Computed values

Ru(CO)2 on the (0001) surface of ruthenium
functional: optB88-vdW//rev-vdW-DF2
remark: the same calculation in rev-vdW-DF2 missed its lab check
formation energy ΔEf with respect to solid ruthenium and gaseous CH4, H2O and H2: 2.70 eV

atomic Mo adsorbed on Mo(110)
functional: r²SCAN+rVV10//rev-vdW-DF2
remark: the same calculation in rev-vdW-DF2 missed its lab check
ΔE_form vs. Mo(s): 1.18 eV

CH2CNC on the (111) surface of rhodium
functional: RPBE//rev-vdW-DF2
remark: the same calculation in rev-vdW-DF2 missed its lab check
formation energy w.r.t. CH4(g) + NH3(g) + H2(g): 5.67 eV

fluorine incorporated in place of oxygen in a low-density amorphous InGaZnO4 network (mass density 5.53 g/cm³), Fermi energy at the conduction band edge, ½F2 and ½O2 reference states, O site formerly bound to Ga (1.86 Å), Zn (1.96 Å), In (2.11 Å)
functional: HISS
remark: a learned potential made the glass; not checked against measurements; one site in one model; includes a lasting rearrangement of the glass
energy required to form the defect in charge state -1: -0.29 eV

c-C(CH2CH3)CH2CH2CHCH/Ir(211)
functional: optB88-vdW//rev-vdW-DF2
remark: the same calculation in rev-vdW-DF2 missed its lab check
formation energy referenced to gas-phase CH4 and H2: 3.67 eV